1. the aqueous cleavage of the B-N bond of B(NH2)2-NHB(NH2)2 (a cluster model of boron nitride) by acid hydrolysis with H3O⁺, 3 further explicit waters, etchant at 1 mol/L, associative path: PBE0-D3(BJ)/SMD//B3LYP-D4 (remark: this method missed its lab check) Gibbs free energy of the reactant complex relative to the separated reactants at 25 °C -13.6 kJ/mol, G(TS1) − G(separated reactants) for B–O formation at 25 °C 20.6 kJ/mol, free-energy difference at 25 °C (first intermediate, an adduct, minus separated reactants) 4.7 kJ/mol, Gibbs free energy change from the isolated reactants to the second transition state (hydrogen transfer) at 25 °C 4.3 kJ/mol, free energy of intermediate 2 (an adduct) with respect to the isolated reactants at 25 °C -31.8 kJ/mol, ΔG(separated reactants → H-transfer TS3) at 25 °C -32.1 kJ/mol
2. 3C-SiC in F-43m, Pt migration by the interstitial mechanism, path: the lowest for long-range travel, charge +2: DFT-r2SCAN (remark: a rival form or path lies close; not checked against measurements) lowest principal component of the activation elastic dipole tensor, transition state minus the orientation average of the ground state (positive if the crystal expands) -31.3 eV, intermediate principal value of the saddle-point elastic dipole tensor relative to the orientation-averaged ground state (positive = expansive) 0.5 eV, largest principal value of the saddle-point elastic dipole tensor relative to the orientationally averaged ground-state dipole tensor (positive for lattice expansion) 12.0 eV
3. gaseous Mn(OH)(acac)⁻, anion of: (acetylacetonato)(hydroxo)manganese: ωB97M-V//ωB97X-D3(BJ) (remark: spin-contaminated) lowest-energy spin multiplicity 5
4. zirconium nitride in Fm-3m, #225, random substitution of nitrogen by boron, 2.9 per 100 lattice sites, or 6% of the N sites: DFT-PBEsol typical nearest-neighbor distance d(B–B) 4.87 Å, typical interatomic distance from boron to the closest nitrogen atom 3.23 Å, typical interatomic distance from boron to the closest zirconium atom 2.30 Å, typical nearest-neighbor distance d(N–N) 3.20 Å, typical interatomic distance from nitrogen to the closest zirconium atom 2.27 Å, typical nearest-neighbor distance d(Zr–Zr) 3.21 Å
5. zinc oxide, Ag–N complex (Ag(Zn)–N(O)), charge 0, C1 symmetry: HSE06 at r2SCAN's lattice average distance between the defect N and its 3 neighbouring Zn atoms in a supercell of 72 lattice sites sampled at a single k-point 2.004 Å
6. amorphous Si40O70 cell representing SiOₓ at x = 1.75, reaction Si-Si + HCl → Si-Cl + H-Si of one molecule with one Si-Si bond, at one 2.38 Å bond picked as typical, with the attacked Si bonded to 3 O and 1 Si, and the leaving Si to 3 O and 1 Si at angles of 107°, 108° and 118° to the bond: PBE0-D3(BJ) on r2SCAN+rVV10 geometries (remark: not checked against measurements; the glass is a bond-switching model) initial-state energy (molecule next to the bond) referenced to the free gas and the bare glass -0.06 eV
7. NiF2(110), ligand transfer F* + AlCl(CH3)2 → Cl* + AlF(CH3)2, which hands Cl to a top Ni atom (originally bonded to 5 F), 1.20 nm² cell: RPBE//r2SCAN+rVV10 (remark: not checked against measurements) adsorption energy before reaction (negative if bound) -0.60 eV
8. Ge(110):H, reaction GaCl3(g) + H* → GaCl2* + HCl(g) (exchange with a surface group; the two bonds swap partners) at a surface Ge atom, 1.36 nm² cell: transition-state theory on HSE06-D3(BJ)//r2SCAN+rVV10 (remark: not checked against measurements) log10 of the gas-surface reaction rate in s⁻¹ per free site at a reactant gas pressure of 1 Torr and 300 °C -2.9, log10 of the gas-surface reaction rate in s⁻¹ per free site at a reactant gas pressure of 1 Torr and 400 °C -2.1, log10 of the gas-surface reaction rate in s⁻¹ per free site at a reactant gas pressure of 1 Torr and 500 °C -1.5, log k (base 10, s⁻¹) referenced to the adsorbed state, T = 300 °C 1.6, log k (base 10, s⁻¹) referenced to the adsorbed state, T = 400 °C 3.4, log k (base 10, s⁻¹) referenced to the adsorbed state, T = 500 °C 4.6